| Formula | Space group | Case | Method | Remark | Result |
|---|---|---|---|---|---|
| In₄GaAlSb₆ | Pmm2 | Pb substituting for In (PbIn) (site 2 of 4), substituted fraction x = 1/8 | vdW-DF2 | - | density of states within about 0.4 eV of the Fermi level 0.459 states/eV per atom |
| HfRu2FeC | P4/mmm | neutral N interstitial, 30-atom cell | HSE06 hybrid DFT | - | density of states within about 0.4 eV of the Fermi level 0.304 states/eV per atom |
| PtAu2Zn | P4/mmm | neutral Zn vacancy, 32-atom cell | DFT (PBEsol) | - | density of states within about 0.4 eV of the Fermi level 0.248 states/eV per atom |
| ZrNbTi₆Si₈ | P2/m | - | rev-vdW-DF2 | - | density of states within about 0.4 eV of the Fermi level 0.603 states/eV per atom |
| Y₅Cu₄Ga | P4/mmm | Si substituting for Ga (SiGa), substituted fraction x = 1/4 | r2SCAN meta-GGA | - | lattice constant a 3.477 Å; lattice constant c 17.47 Å; mean distance from the doped site to its 8 nearest neighbours 3.045 Å; change in volume per atom -0.311 % |
| Nb4ZnC2P | P-6m2 | Ga substituting for Zn, 1 in 4 | DFT (PBEsol) | - | substitution energy -0.76 eV |
| Ga5Al3P8 | Cm | S substituting for P (site 4 of 8), 1 in 16 | r2SCAN meta-GGA | - | lattice constant a 25.26 Å; lattice constant b 3.860 Å; lattice constant c 6.718 Å; mean distance from the doped site to its 4 nearest neighbours 2.444 Å; change in volume per atom 0.013 % |
| TiTaNbMo6 | Fmm2 | (110) surface, 8.6 Å film | HSE06 hybrid DFT | - | computed band gap 0.00 eV |
| Ga₅N₂As₂Sb | R3m | Ge substituting for As (GeAs) (site 1 of 2), substituted fraction x = 1/8 | r2SCAN+D3(BJ)-ATM | doubtful: the moment doesn't fit the electron count, so bands are partly filled on this k-mesh | computed gap between filled and empty levels 0.000 eV |
| CaCrO3 | - | (001) film, about 8 Å thick | HSE06 hybrid DFT | not the ground state; doubtful | computed band gap 0.95 eV |
| AlBNP | P3m1 | - | r2SCAN meta-GGA | - | volume 11.4 Å³/atom |
| BaSr2CaSe4 | P2/m | Te substituting for Se (next to 2 Ba, 1 Ca and 3 Sr), 1 in 16 | HSE06 hybrid DFT | - | substitution energy 0.83 eV |